DFT results

crystal	space group	method	calculated electronic band gap [eV]
CuGdGe24Si32P5H	P1	HSEsol	0.53